With transition-state theory on r²SCAN+rVV10, we obtain for the etch step (*O)2ZrF2 + H2O(g) → (*O)ZrF2(OH)···*OH (H2O adding across the Zr-O back bond; once the site has reacted with 1 HF; Zr in place of the reacting Si atom; the site also has a dative bond to *OH) on α-cristobalite SiO2(101) with 4.9 single silanols per nm² (1.63 nm² cell) (remark: this method missed its lab check on barriers) a log10 of the reaction rate per free site in s⁻¹ from the gas phase at 1 Torr and 250 °C of 4.6, a log10 of the reaction rate per free site in s⁻¹ from the gas phase at 1 Torr and 600 °C of 3.8, a log10 of the rate constant in s⁻¹ for reaction from the adsorbed state at 25 °C of 1.3, a log10 of the rate constant in s⁻¹ for reaction from the adsorbed state at 250 °C of 6.1 and a log10 of the rate constant in s⁻¹ for reaction from the adsorbed state at 600 °C of 8.7.
With transition-state theory on HSE06-D3(BJ)//r²SCAN+rVV10 with a ωB97M-V cluster correction, we obtain for the reaction GeCl2(g) + Cl* → GeCl3* (insertion in a surface bond) at a surface Si atom on Cl-terminated Si(001)-(2×1) (cell area 2.36 nm²) (remark: not checked against measurements) a log10 of the reaction rate per free site (s⁻¹) from the gas phase at 1 Torr and 400 °C of -4.9, a log10 of the reaction rate per free site (s⁻¹) from the gas phase at 1 Torr and 600 °C of -3.5, a log10 of the reaction rate per free site (s⁻¹) from the gas phase at 1 Torr and 800 °C of -2.5, a log10 of the reaction rate per free site (s⁻¹) from the gas phase at 1 Torr and 1000 °C of -1.9, a log10 of the rate constant (s⁻¹) for reaction from the adsorbed state at 400 °C of 3.4 and a log10 of the rate constant (s⁻¹) for reaction from the adsorbed state at 600 °C of 5.3.
With transition-state theory on RPBE//r²SCAN+rVV10, we obtain for the reaction Si2H6(g) → SiH3* + SiH3* (dissociative adsorption) at two bonded surface atoms (bare Ge and bare Ge) on Si(110) with H termination away from the reaction site (1.25 nm² supercell) (remark: r2SCAN+rVV10 missed its lab check on barriers) a log10 of the reaction rate per free site in s⁻¹ from the gas at 1 Torr and 400 °C of -7.7, a log10 of the reaction rate per free site in s⁻¹ from the gas at 1 Torr and 600 °C of -5.6, a log10 of the reaction rate per free site in s⁻¹ from the gas at 1 Torr and 800 °C of -4.2 and a log10 of the reaction rate per free site in s⁻¹ from the gas at 1 Torr and 1000 °C of -3.2.
With transition-state theory on ωB97M-V//r²SCAN+rVV10 with a CCSD(T) cluster correction, we obtain for the reaction H(g) + H* → H2(g) (abstraction by a radical) at a surface C atom at a step's edge on H-covered 4H-SiC(0001) with bilayer steps (2.62 nm² cell) (remark: r2SCAN+rVV10 missed its lab check on barriers) a log10 of the reaction rate per free site in s⁻¹ from the gas at 1 Torr and 1100 °C of 4.1, a log10 of the reaction rate per free site in s⁻¹ from the gas at 1 Torr and 1350 °C of 4.4 and a log10 of the reaction rate per free site in s⁻¹ from the gas at 1 Torr and 1600 °C of 4.5.